Calculations on ScWMo2 in Imm2 with DFT (r2SCAN) yield an occupation n_3d per Sc atom of 1.9, an occupied Sc 3d band center relative to the Fermi level of -1.71 eV, an occupation n_5d per W atom of 4.9, an occupied W 5d band center relative to the Fermi level of -2.17 eV, an occupation n_4d per Mo atom of 5.3 and an occupied Mo 4d band center relative to the Fermi level of -2.08 eV.
With DFT (r2SCAN), we obtain for Ca3Pd5Ga2 in P4/mbm an occupation n_4d per Pd atom of 9.5, an occupied Pd 4d band center relative to the Fermi level of -3.10 eV, an occupation n_4s per Ga atom of 1.3, an occupied Ga 4s band center relative to the Fermi level of -6.79 eV, an occupation n_4p per Ga atom of 2.4 and an occupied Ga 4p band center relative to the Fermi level of -3.18 eV.
With DFT (r2SCAN), we obtain for Pt5SnGe in P4/mmm an occupation n_4s per Ge atom of 1.4, an occupied Ge 4s band center relative to the Fermi level of -10.37 eV, an occupation n_4p per Ge atom of 2.9 and an occupied Ge 4p band center relative to the Fermi level of -4.91 eV.
With r2SCAN+rVV10, we obtain for Sb4O5F2 in P2_1 an occupation n_2p per F atom of 5.6 and a centroid of the occupied F 2p PDOS (E_VBM = 0) of -4.23 eV.
Calculations on Zr2TiS6 in C2/m with r2SCAN+rVV10 yield an occupation n_4d per Zr atom of 2.6, an occupation n_3d per Ti atom of 2.6, an occupation n_3p per S atom of 4.6 and a centroid of the occupied S 3p PDOS (E_VBM = 0) of -2.55 eV.
Calculations on La4FeSb2S10 in Pbcm with DFT (r2SCAN) yield an occupation n_5d per La atom of 1.7, an occupation n_4f per La atom of 0.2, a centroid of the occupied La 4f PDOS (E_VBM = 0) of -2.55 eV, an occupation n_3d per Fe atom of 6.4, a centroid of the occupied Fe 3d PDOS (E_VBM = 0) of -3.52 eV and an occupation n_5s per Sb atom of 1.7.
Calculations on Ti4Nb2Zn3C3 in C2/c with DFT (r2SCAN) yield an occupation n_2p per C atom of 3.3 and an occupied C 2p band center relative to the Fermi level of -3.88 eV.
Calculations on Eu3MnAlS7 in P6_3 with DFT (r2SCAN) yield an occupation n_3p per S atom of 4.7 and an occupied S 3p band center relative to the Fermi level of -2.58 eV.
With DFT (r2SCAN), we obtain for UTeO6 in P2_1/c an occupation n_5p per Te atom of 1.1, a centroid of the occupied Te 5p PDOS (E_VBM = 0) of -5.31 eV, an occupation n_2p per O atom of 4.7 and a centroid of the occupied O 2p PDOS (E_VBM = 0) of -2.19 eV.
With DFT (r2SCAN), we obtain for La6N4Te in Cmcm an occupation n_5d per La atom of 1.7, an occupied La 5d band center relative to the Fermi level of -2.38 eV, an occupation n_4f per La atom of 0.2, an occupied La 4f band center relative to the Fermi level of -2.42 eV, an occupation n_2p per N atom of 3.9 and an occupied N 2p band center relative to the Fermi level of -2.85 eV.
Calculations on Co5Zn2AlB2 in P4/mbm with DFT (r2SCAN) yield an occupation n_2p per B atom of 2.7 and an occupied B 2p band center relative to the Fermi level of -4.71 eV.
With r2SCAN+rVV10, we obtain for C15H15I2NO4S2 in P-1 an occupation n_2p per N atom of 3.3, a centroid of the occupied N 2p PDOS (E_VBM = 0) of -4.14 eV, an occupation n_3p per S atom of 3.8, a centroid of the occupied S 3p PDOS (E_VBM = 0) of -4.02 eV, an occupation n_5p per I atom of 4.9 and a centroid of the occupied I 5p PDOS (E_VBM = 0) of -2.60 eV.
Calculations on C22H12Br2N2O2 in Pc with r2SCAN+rVV10 yield an occupation n_2p per C atom of 2.7, a centroid of the occupied C 2p PDOS (E_VBM = 0) of -5.25 eV, an occupation n_1s per H atom of 0.7, a centroid of the occupied H 1s PDOS (E_VBM = 0) of -6.21 eV, an occupation n_2p per O atom of 3.9 and a centroid of the occupied O 2p PDOS (E_VBM = 0) of -5.44 eV.
With r2SCAN+U, we obtain for PbFeZr(PO4)3 in R3c an occupation n_6s per Pb atom of 1.9, a centroid of the occupied Pb 6s PDOS (E_VBM = 0) of -5.14 eV, an occupation n_6p per Pb atom of 0.8, a centroid of the occupied Pb 6p PDOS (E_VBM = 0) of -3.13 eV, an occupation n_3d per Fe atom of 5.6 and a centroid of the occupied Fe 3d PDOS (E_VBM = 0) of -5.83 eV.
Calculations on Ba2SrMg2 in Cmmm with DFT (r2SCAN) yield an occupation n_5p per Ba atom of 6.0 and an occupied Ba 5p band center relative to the Fermi level of -14.59 eV.
Calculations on K2FeGeTe4 in I-42m with r2SCAN+rVV10 yield an occupation n_4p per Ge atom of 2.4, an occupation n_5s per Te atom of 1.8, a centroid of the occupied Te 5s PDOS (E_VBM = 0) of -10.97 eV, an occupation n_5p per Te atom of 4.7 and a centroid of the occupied Te 5p PDOS (E_VBM = 0) of -2.39 eV.